compound	system	theory	remark	result
R-type (parallel) bilayer InSe with the stacking sequence AbbA BccB	under a vertical pressure of 0.5 GPa, sites lettered from the bottom, anions in capitals	DFT (LDA)	not checked against measurements	VBM relative to the vacuum level above -5.763 eV; E_C − E_vac,top -4.730 eV
cyclo[C(CH3)CH2CH2CH2CH2CH2]* → cyclo[C(CH3)CH2CH2CH2CH2CH]* + H* on Mo(110)	-	r²SCAN+rVV10//rev-vdW-DF2	not checked against measurements	reaction energy with each species adsorbed separately -0.87 eV